crystal & symmetry & functional & result \\
\hline
IrTe$_4$Ti & P2/m, #10 & r2SCAN+rVV10 & bare Drude plasma energy 2.57 eV; lowest bare plasma energy over all polarisations 1.24 eV; energy of the lowest-lying plasmon 18.33 eV; solar absorptance at zero transmittance 57 %; daylight transmission at 10 nm thickness 33 %; hyperbolic bandwidth 0.23 eV \\
As$_4$Ba$_3$O$_{19}$U$_2$ & C2/c, #15 & DFT (r2SCAN) & hole effective mass at 10° from [10$\bar{1}$] 9.4 m_0; hole eff. mass (b direction) 36 m_0; hole effective mass at 26° from [101] 41 m_0 \\
Y8As3Se5 & R-3m & DFT (r2SCAN) & heat of formation -2.00 eV atom⁻¹ \\
Rb3ClF2 & Immm & r2SCAN + spin-orbit coupling & r2SCAN band gap with spin-orbit coupling 5.63 eV \\
Mn$_2$Te$_4$Zr & C2/m, #12 & r2SCAN+rVV10 & C$_{46}$ 0.6 GPa \\
Co$_{11}$Ni$_4$ & P4$_2$/mnm, #136 & DFT (r2SCAN) & volume 10.8 Å3/atom \\
rock-salt AsPu & - & r2SCAN+rVV10 & CIE 1976 lightness 66; redness (a*) -2; CIE b* 1; chroma in the CIE L*a*b* colour space 3 \\
ScTe$_2$Y & R$\bar{3}$m, #166 & r2SCAN+rVV10 & electric field gradient V$_{zz}$ at Y -0.02 ×10²¹ V/m²; electric field gradient V$_{zz}$ at Sc -0.03 ×10²¹ V/m²; electric field gradient V$_{zz}$ at Te 0.13 ×10²¹ V/m²; Te-site field-gradient asymmetry parameter 0.00 \\
Pt2InGa & P21/m & DFT (r2SCAN) & mean Bader atomic volume of platinum 21.8 Å^3; mean Bader atomic volume of indium 17.3 Å^3; mean Bader atomic volume of gallium 12.2 Å^3 \\
C$_{18}$H$_{17}$FO$_2$S & P$\bar{1}$, #2 & r2SCAN+rVV10 & average electron effective mass 8.30 m_0 \\
PuTcF7 & P21 & r2SCAN+U & mean net atomic charge of Pu from Bader analysis 2.44 e; mean net atomic charge of Tc from Bader analysis 2.45 e; mean net atomic charge of F from Bader analysis -0.70 e \\
Ca$_5$Fe$_4$Mn$_4$O$_{24}$Sr$_3$ & Cm, #8 & r2SCAN+U & heat of formation -2.36 eV atom⁻¹ \\